At the HISS level, oxygen interstitial close to the amorphous HfO2/amorphous InGa3Zn2O8 interface (located 1.1 Å inside the amorphous InGa3Zn2O8 layer from interface 1, coordinated by 1 Hf + 1 O at charge +2 and by 1 Ga + 1 Hf + 1 In at charge -2) (remark: one site in one model; the same calculation in HSE06 missed its lab check) shows a (+2/+1) charge transition level above the a-InGa3Zn2O8 VBM of 1.95 eV and a (+1/0) charge transition level above the a-InGa3Zn2O8 VBM of 1.74 eV.